r²SCAN gives cubic antiperovskite Mg$_{3}$PN an average Bader charge of Mg of 1.67 e, an average Bader charge of P of -2.48 e and an average Bader charge of N of -2.54 e.
r²SCAN gives TaHfSi$_{2}$As$_{2}$ (P4mm) a 11 component of the elastic stiffness tensor in Voigt notation of 270 GPa, a 12 component of the elastic stiffness tensor in Voigt notation of 89.3 GPa, a 13 component of the elastic stiffness tensor in Voigt notation of 79.6 GPa, a 33 component of the elastic stiffness tensor in Voigt notation of 313 GPa, a 44 component of the elastic stiffness tensor in Voigt notation of 77.2 GPa and a 66 component of the elastic stiffness tensor in Voigt notation of 144 GPa.
r²SCAN gives WMn3Pt12 (P4/mmm) a mean Bader basin volume V$_{Bader}$ of W of 12.3 Å3, a mean Bader basin volume V$_{Bader}$ of Mn of 9.7 Å3 and a mean Bader basin volume V$_{Bader}$ of Pt of 16.6 Å3.
r²SCAN predicts that Pd$_{5}$Se$_{8}$ (F$\bar{4}$3m) has a Fermi-level DOS projected onto Pd 4d orbitals (per eV per Pd atom) of 0.19 and a Fermi-level DOS projected onto Se 4p orbitals (per eV per Se atom) of 0.36.